* β-Ga2O3, (Zn_Ga–V_O) defect complex, charge 0, spin 1/2, on the O site with 3 Ga at a mean 1.91 Å and the Ga site with 6 O at a mean 2.00 Å, about C1 symmetry, nucleus: O with 4 Ga at 1.88 to 2.07 Å, 1.88 Å from the atom with the most spin: hybrid DFT (HSE06) (remark: this charge is never the stable one) ¹⁷O principal hyperfine coupling constant (smallest in magnitude) -29.5 MHz, ¹⁷O A-tensor eigenvalue of intermediate magnitude -29.8 MHz, largest-magnitude principal value of the ¹⁷O hyperfine tensor -49.7 MHz, core correction A_1c to the ¹⁷O Fermi-contact hyperfine coupling 4.84 MHz
* ordered Hf0.5Zr0.5O2 (Pc, No. 7), (Sc_Hf–V_O) defect complex, polar orthorhombic phase, Hf and Zr in alternate (001) planes, charge +2, spin 1/2, on the O site with 2 Hf and 1 Zr at a mean 2.11 Å, about C1 symmetry, nucleus: O with 2 Hf at 2.14 to 2.21 Å and 2 Zr at 2.20 to 2.22 Å, 2.72 Å from the atom with the most spin: hybrid DFT (HSE06) ¹⁷O principal hyperfine coupling constant (smallest in magnitude) 1.52 MHz, ¹⁷O A-tensor eigenvalue of intermediate magnitude 1.53 MHz, largest-magnitude principal value of the ¹⁷O hyperfine tensor -9.68 MHz, core correction A_1c to the ¹⁷O Fermi-contact hyperfine coupling 2.83 MHz